Computed values

## TiPtSi (F-43m)
DFT-LDA results
average volume per atom: 16.3 Å³/atom